Calculated properties

non-crystalline SiO2 with 4.1 surface OH groups per square nanometer, reaction O-[C4H12NSi]* + HfI4 → O-HfI3* + [C4H12NSi]I at a full inhibitor layer of bis(dimethylamino)dimethylsilane (bound by SiMe2(NMe2)2 + H* → SiC4H12N* + C2H7N; 2.1 per nm²), less one molecule per cell,, 1.45 nm² surface unit cell, gas-phase pressure of 10 Pa | transition-state theory on ωB97M-V//r2SCAN+rVV10 (remark: not checked against measurements; one patch of a glass that a learned potential made; the reference layer relaxed to a lower form; the slab has a lower form; with estimated vibrations) | log10 of the rate constant of the reaction from the adsorbed state in s⁻¹ (250 °C): -4.1